Computed values

At the DFT-LDA level, Ti2MoN3 [P-3m1] (remark: doubtful: it includes the strain energy of another functional's geometry) shows a formation energy of -1.6 eV/atom. At the WC level, CsRbGeBr3I3 [C2] (remark: doubtful: it includes the strain energy of another functional's geometry) shows a formation energy of -1.1 eV/atom. According to SevenNet-l3i5 (machine-learned potential), ordered In0.5Al0.5P [F-43m] has a total-energy difference E − E(ordered R3m) of 0.461 meV/atom. At the rev-vdW-DF2 level, TiNb [R-3m] (remark: doubtful: it includes the strain energy of another functional's geometry) shows a formation energy of 0.2 eV/atom. At the GGA-PBEsol level, MgInAlO4 [R3m] (at 3 GPa) shows a CBM effective mass of 0.31 m_e. According to GFN1-xTB (tight binding), GeSi5N8 [Pm] (+2% biaxial strain in the (001) plane) has a mean atomic volume of 12 A^3/atom. At the SevenNet-l3i5 (machine-learned potential) level, Cs2AgYCl6 [Fm-3m] shows a mean atomic volume of 32 A^3/atom. According to SevenNet-0 (machine-learned potential), SrNiMnAs2 [I-4m2] has an elastic tensor component C44 of 24.66 GPa, a Poisson's ratio from the Hill-averaged bulk and shear moduli of 0.313, a polycrystalline longitudinal elastic wave velocity v_l of 3.694 km s⁻¹, an aggregate shear-wave velocity V_S of 1.927 km s⁻¹ and a Debye temperature derived from elastic moduli of 239.8 K.